Calculated properties

Calculations on La2TiN3 (Immm) with DFT (r2SCAN) yield an elastic shear modulus of 85 GPa and a Young's modulus E of 213 GPa. With r²SCAN+rVV10, we obtain for Ca3PtAs2 (Pnma) an elastic shear modulus of 33 GPa and a Young's modulus E of 83 GPa. With DFT (r2SCAN), we obtain for Sr5Bi3O12 (P-1, #2) an elastic shear modulus of 54 GPa and a Young's modulus E of 140 GPa. Calculations on Ru2O5 (C2/c, #15) with DFT (r2SCAN) yield an elastic shear modulus of 97 GPa and a Young's modulus E of 245 GPa. With r²SCAN+rVV10, we obtain for Pt2Te (P63/mmc, #194) an elastic shear modulus of 48 GPa and a Young's modulus E of 132 GPa. With r²SCAN+rVV10, we obtain for Cu2ZnSnTe3Se (Cm, #8) an elastic shear modulus of 24 GPa and a Young's modulus E of 64 GPa. With DFT (r2SCAN), we obtain for Mn5Ge (P21/m, #11) an elastic shear modulus of 44 GPa and a Young's modulus E of 105 GPa. With r²SCAN+rVV10, we obtain for Tl4SiS4 (Cc, #9) an elastic shear modulus of 8 GPa and a Young's modulus E of 22 GPa.